DFT results

[HSE06] anatase O2Ti, aluminum incorporated on the titanium sublattice adjacent to hydrogen at an interstitial site (Al_Ti–H_i), charge +1, spin 1/2, about Cs symmetry, nucleus: Ti with 6 O at 1.87 to 2.35 Å, 2.35 Å from the atom with the most spin (remark: a lower, rearranged state exists): atomic d spin population ρ_d (PAW sphere) = -0.007 electrons